Calculated properties

Q: What does HSE06 hybrid DFT give for a two-dimensional crystal of WSSe (remark: doubtful)?
A: The ionization energy is 5.6 eV.

Q: What does GGA-PBE give for a two-dimensional crystal of Pb2SSe (remark: doubtful)?
A: The ionization energy is 4.4 eV.

Q: What does HSE06@PBE give for a two-dimensional crystal of Ge2PBr (uniaxial Δa/a_0 = -1.2%, with a the shortest lattice vector)?
A: The ionization energy is 5.8 eV.

Q: What does HSE06@PBE give for a two-dimensional crystal of GeSe (germanium(II) selenide) (at the lattice parameters of GeS)?
A: The ionization energy is 3.6 eV.